First-principles data

Compound & Symmetry & System & Functional & Remark & Result \\
\hline
AuCu6Sn5 & P-6m2 & substitutional manganese impurity at the copper site (site 1 of 3), 1 in 18 & HSE06 hybrid DFT & - & near-Fermi-level density of states (DOS, window half-width ≈ 0.4 eV) 0.317 states/eV per atom; near-EF spin polarization -5.90 %; net magnetic moment of the simulation cell (spin only) 4.097 Bohr magnetons; maximum spin magnetic moment on a single atom 4.201 Bohr magnetons \\
Nb2PtS8Ti & P3m1 & substitutional hafnium impurity at the niobium site (site 2 of 2), 1 in 8 & HSE06+D3(BJ) & - & energy of substitution -1.64 eV \\
Hf8Sn & I4/mmm & - & HSE06 hybrid DFT & - & calculated electronic band gap 0.00 eV \\
Cs2H2Pd & Pnnm & substitutional platinum impurity at the palladium site, 1 in 6 & HSE06 hybrid DFT & doubtful: it includes the strain energy of another functional's geometry & energy of substitution -0.28 eV \\